Computed values

We ran GFN1-xTB (tight binding) on diamond-cubic Ge in Fd-3m and found that its VRH shear modulus G is 33.61 GPa, its Hill-averaged Young's modulus is 86.81 GPa, its elastic stiffness coefficient c11 is 104.7 GPa, its elastic stiffness coefficient c12 is 51.68 GPa, its elastic stiffness coefficient c44 is 39.41 GPa and its Poisson's ratio from the Hill-averaged bulk and shear moduli is 0.291. In experiments on Ge (Fd-3m), the shear modulus is 54.6 GPa, the Young's modulus is 128 GPa, the C11 is 128.5 GPa (cubic, 298 K), the C12 is 47.7 GPa (diamond, single crystal), the C44 is 67 GPa (single crystal, 293 K, ultrasonic) and the Poisson's ratio is 0.26 (diamond, 300 K).
We ran PET-OMat-S (machine-learned potential) on FeCoNi2 in R-3m and found that its VRH shear modulus G is 86.20 GPa, its Hill-averaged Young's modulus is 221.5 GPa, its elastic stiffness coefficient c11 is 310.0 GPa, its elastic stiffness coefficient c12 is 124.4 GPa, its elastic stiffness coefficient c13 is 77.57 GPa and its elastic stiffness coefficient c33 is 364.4 GPa.
When Mg4HgO5 (magnesium mercury oxide) in Immm, No. 71 is calculated with SevenNet-l3i5+D3(BJ) (machine-learned potential), the VRH shear modulus G is 67.38 GPa, the Hill-averaged Young's modulus is 176.8 GPa, the Poisson's ratio from the Hill-averaged bulk and shear moduli is 0.312, the isotropic aggregate V_P is 6.464 km/s, the transverse acoustic velocity v_T in polycrystalline form is 3.381 km/s and the Debye temperature from elastic constants is 511.9 K.
When KYF4 (potassium yttrium fluoride) in R-3m, No. 166 is calculated with SevenNet-0 (machine-learned potential), the VRH shear modulus G is 26.43 GPa, the Hill-averaged Young's modulus is 67.64 GPa, the elastic stiffness coefficient c11 is 96.94 GPa, the elastic stiffness coefficient c12 is 45.09 GPa, the elastic stiffness coefficient c13 is 26.68 GPa and the elastic stiffness coefficient c33 is 77.21 GPa.